compound	space group	system	method	remark	result
atomic O adsorbed on a free monolayer of MoS2	-	coverage 0.72 per nm²	r2SCAN+rVV10	not checked against measurements	E_ad (negative values indicate attraction to the surface) -3.40 eV; adsorption energy with respect to 1/2 O2(g) -0.57 eV
HI on Cl-precovered Ru(0001) (7.9 Cl/nm²)	-	cell cross-section 1.02 nm^2	RPBE//rev-vdW-DF2	the same calculation in rev-vdW-DF2 missed its lab check on clean surfaces; an adsorbed state may be short-lived; it binds differently on the clean surface	ΔE_ads relative to the clean surface (positive = weaker adsorption) 0.28 eV
a-Si3N4 surface at coverages of 4.3 nm⁻² for NH2 and 4.3 nm⁻² for NH	-	C atom (in C5HF6O2, which has no bond to the surface; bonded to 3 F and C; one of 2 alike) of reacted hexafluoroacetylacetone (enol) (split into C5HF6O2 (with no bond to the surface) and H (on N)), coverage 0.86 × 10¹⁴ cm⁻²	PBEsol ΔSCF on r2SCAN+rVV10 geometries	not checked against measurements; one small patch, and a learned potential made the glass; the surface is metastable, as it has a lower form; other products may be lower	C 1s photoelectron binding-energy shift ΔE_b measured from the C of a free hexafluoroacetylacetone (Hhfac) molecule that is bonded to 3 F and C at heavy-atom distances of 1.32, 1.34, 1.35 and 1.54 Å -2.66 eV
As on the Si site at the Si-terminated CoSi2(111)/Si-terminated 3C-SiC(111) coincidence interface	-	optimal segregation site, A = 1.10 nm² per solute, coincidence lattice of 9:13 surface meshes, azimuthal rotation 13.9°, SiC strained by 1.5% and 1.5%	DFT-r2SCAN	an idealized interface, with no sites tried inside the SiC	distance between the arsenic solute and its closest cobalt neighbor 2.29 angstrom; distance between the arsenic solute and its closest silicon neighbor 2.36 angstrom; As solute charge from Bader analysis -0.63 e; magnetic moment of the As solute (Hirshfeld) 0.00 Bohr magnetons; volume of the Voronoi polyhedron around the As solute 15.3 Å3
cyclo[CH2CH2CH2CH2CH2] on Si-terminated PtSi(011) (axes b < a < c)	-	-	optB88-vdW//rev-vdW-DF2	the same calculation in rev-vdW-DF2 missed its lab check	adsorption energy, with more negative values meaning stronger binding -0.53 eV; formation energy (reference species: CH4(g), H2(g)) 2.94 eV
(2×1) Si(100) with Cl on every dimer atom, one each	-	etch step (*Si)SiCl3 + Cl(g) → *Si• + SiCl4(g) (Cl• breaking the last Si-Si back bond; once the site has reacted with 2 Cl2; Ge in place of one of the site's Si neighbours), 1.18 nm^2 surface supercell	transition-state theory on HSE06-D3(BJ)//r2SCAN+rVV10	this method missed its lab check on barriers; a lower path may exist; includes the strain of a crowded layer; semilocal DFT tends to lower or remove radicals' barriers; without the halogen atom's spin-orbit coupling	base-10 logarithm of the forward rate per unoccupied site in s⁻¹, from the gas at 1 Torr, 25 °C -1.8; base-10 logarithm of the forward rate per unoccupied site in s⁻¹, from the gas at 1 Torr, 250 °C 0.9; base-10 logarithm of the forward rate per unoccupied site in s⁻¹, from the gas at 1 Torr, 600 °C 2.4
magnesium- and silicon-codoped wurtzite GaN, with 12.5% and 12.5% of cation sites occupied, respectively	-	zero external stress, single Ga36Mg6Si6N48 SQS cell, lowest-lying free (unconstrained) switching path found, 48-f.u. cell	DFT (LDA)	not checked against measurements	ferroelectric switching energy barrier 98.7 meV per formula unit
amorphous InGaZnO4 with 6.9 OH per nm²	-	reaction O-H* + In(acac)3 → O-In(acac)2* + Hacac (first ligand exchange), 1.16 nm² cell	ωB97M-V//r2SCAN+rVV10	r2SCAN+rVV10 missed its lab check on barriers; crowded by its periodic images; one patch of a glass that a learned potential made	forward reaction barrier from the adsorbed state 0.58 eV; E_TS relative to separated reactants -1.42 eV; reverse activation barrier measured from the adsorbed final state 0.03 eV
Mo(110)-(2×1) with 0.5 ML of O in threefold hollow sites	-	C atom (bonded to 3 H and C) of intact adsorbed EtOH, coverage 0.89 × 10¹⁴ cm⁻²	RPBE ΔSCF on r2SCAN+rVV10 geometries	not checked against measurements; the hole is probably overscreened in this small cell	core-level C 1s binding-energy shift (relative to C bonded to 3 H and C in gaseous EtOH, after adding the adsorbate-free surface's work function) 0.07 eV
RhAl	Pm-3m, No. 221	niobium on an aluminum site at an antiphase domain boundary lying on (110), R = 1/2[1-11], after in-plane sliding away from the ideal structure	DFT-r2SCAN	not checked against measurements	ΔE_seg (site adjacent to the fault plane, nearest position, negative = segregation favored) -1.022 eV
the gas-phase addition VOCl3 + H2 → VH(OH)Cl3	-	-	ωB97X-D3(BJ)	-	Hirshfeld charge of the vanadium atom in the product 0.39 e
calcium- and silicon-codoped wurtzite Al0.67Sc0.33N, with 4.17% and 4.17% of cation sites occupied, respectively	-	fully relaxed, single Al28Sc16Si2Ca2N48 SQS	DFT (LDA)	-	static relative permittivity ε_r normal to c at constant strain 10.08; static relative permittivity ε_r along c at constant strain 13.60